DFT results

We ran r2SCAN meta-GGA on the (201) surface of Li2Nb4O11 (space group C2/c) and found that its specific surface energy is 0.9 J m-2.
We ran HSE06 hybrid DFT on HgIn2TiS6 (space group I4_1/amd) and found that its theoretical electronic band gap is 1.1 eV.
We ran r2SCAN+rVV10 on RbY4TaO9 (space group P2_1/m) and found that its average volume per atom is 14 Å3/atom.
When ZnBe4O5 (space group P2_1) is calculated with HSE06 hybrid DFT, the theoretical direct band gap is 6.82 eV.
We ran r2SCAN meta-GGA on LiNbPd16Zn8Al6 (space group Fm-3m) and found that its net magnetic moment μ is 0.0 μ_B/atom.
We ran r2SCAN+rVV10 on Ag6BiO8 (space group Fm-3m) and found that its shear modulus is 22 GPa and its Young's modulus of elasticity is 62 GPa.
When SrCuGe (space group P63/mmc) is calculated with r2SCAN meta-GGA, the E_f is -0.5 eV/atom.
When Cu24AsSe6S5 (space group P1) is calculated with DFT (PBEsol), the average volume per atom is 15 Å3/atom.
We ran r2SCAN meta-GGA on WZnB (space group Cmcm) and found that its incompressibility is 201 GPa.
When the (111) surface of Ni10Pd6B (space group Im-3m) (slab: large) is calculated with r2SCAN meta-GGA, the adsorption energy of NH3 calculated with the r²SCAN functional is -1.33 eV.
When Li3GeSe3 (space group R-3) is calculated with r2SCAN+rVV10, the ρ_calc is 3.21 g/cm³, the energy above the lowest-energy combination of other phases is 97 meV per atom and the energy of cohesion is 3.38 eV/atom.
When Sc7ThN8 (space group P4/mmm) is calculated with r2SCAN meta-GGA, the ρ_calc is 5.55 g/cm³, the energy of cohesion is 6.56 eV/atom and the density of states at the Fermi energy is 0.122 per eV per atom.